Crystal & Space group & System & Functional & Remark & Result \\
\hline
LiTiPb2O6 & R3 & - & TASK & - & density of states within about 0.2 eV of the Fermi level 0.283 states/eV per atom \\
C12H12Cl4CuN2 & P-1 & - & DD-RSH-CAM & - & largest spin moment on one atom 0.834 μB \\
Ti2AuAg & Pmma, No. 51 & - & PBEsol & - & volume 16.4 Å³/atom \\
TaCu6Al5 & Cmmm, No. 65 & - & r²SCAN & - & formation energy -0.14 eV/atom \\
Na2LaScTe4 & P2/m, No. 10 & - & PET-OMat-S (machine-learned potential) & without LO-TO splitting & highest zone-center phonon 200 cm-1 \\
C14H6Mn2O6 & P-1 & - & DD-r²SCANH & - & theoretical smallest direct gap 5.709 eV \\
La3Ag3Bi4 & I-43d, No. 220 & - & MACE-MPA-0 (machine-learned potential) & - & volume 28.3 Å³/atom \\
PbSrSTe & R3m, No. 160 & - & WC & - & formation energy -1.18 eV/atom \\
Fe3CoMnNi & P4mm, No. 99 & on the lattice of Fe3CoPdNi & PBEsol & - & density of states within about 0.2 eV of the Fermi level 1.289 states/eV per atom; spin polarisation near the Fermi level -28.09 %; largest spin moment on one atom 2.801 μB \\
Ba3Al2Ge2 & Immm, No. 71 & - & PET-MAD-S 1.6 (machine-learned potential) & without LO-TO splitting & highest zone-center phonon 348 cm-1 \\
ReMn2Ga & Fm-3m, No. 225 & - & PBEsol & without LO-TO splitting & highest zone-center phonon 314 cm-1 \\
Ba2La2CuAgO8 & Amm2 & - & BEEF-vdW & doubtful: it includes the strain energy of another functional's geometry & formation energy -2.15 eV/atom \\
Ta4Co & Ibam & - & EAM (force field) & doubtful: it relaxed to a cell whose proportions differ from the given one's by over 8% & volume 16.1 Å³/atom \\
Pt5NiZn4 & P4/mmm & - & TASK & - & magnetic moment 0.13 μB/atom \\
CuMoSe4 & P1, No. 1 & P1 order with 67% unlike pairs & HSE06 & - & theoretical band gap 0.00 eV \\
NiCo6Al & P4/mmm & - & MACE-MPA-0 (machine-learned potential) & - & volume 11.2 Å³/atom \\
C22H4F8O2 & P-1 & at 2 GPa & r²SCAN+D3(BJ) & - & lowest optical phonon at the zone centre (negative if imaginary) 46.19 cm⁻¹ \\
LiScHfCoCu2Al3 & Pm, No. 6 & - & HSE06 & - & formation energy -0.28 eV/atom \\
bcc argon & - & - & rMS-RPBEl & doubtful & hole mass (harmonic mean over directions) 4.074 m_e \\
Ba3ZnP2O & P4/mmm, No. 123 & - & HSE06 & - & theoretical smallest direct gap 1.267 eV; hole mass (harmonic mean over directions) 0.377 m_e \\
SrBi4O6Br2 & I4/mmm, No. 139 & - & r²SCAN & - & density of states within about 0.4 eV of the Fermi level 0.138 states/eV per atom \\
manganese carbodiimide & P63/mmc, No. 194 & - & LDA & not the ground state; doubtful: it relaxed to a cell whose proportions differ from the given one's by over 8% & volume 8.4 Å³/atom \\
Cd2WNbN4 & P-6m2, No. 187 & - & PET-OMat-S (machine-learned potential) & - & formation energy -0.15 eV/atom \\
Cd3Pb3S2Se4 & P3m1 & - & HSE06 & - & formation energy -0.55 eV/atom \\